Calculated properties

alpha-Ga₂O₃ (space group No. 167), point defect Zn_Ga, charge +1, 2 unpaired electrons by HSE06 -> on-site spring constant k_min of zinc in the most compliant direction 9.4 eV/Å², intermediate principal value of the onsite force-constant tensor Φ_ii of the zinc atom 13.9 eV/Å², on-site IFC of Zn (stiffest axis) 15.5 eV/Å²